First-principles data

According to PBEsol, palladium replacing manganese in L12 MnNi3 in Pm-3m (1 in 8) has a density of states within about 0.4 eV of the Fermi energy of 1.267 states/eV per atom, a spin polarization near the Fermi level of 5.05 %, a net spin magnetization integrated over the cell of 33.17 μB and a maximum atom-resolved spin moment of 3.083 μB. At the r2SCAN level, germanium replacing indium in La3InO in R-3m (1 in 7) shows a ΔE_sub of 0.1 eV.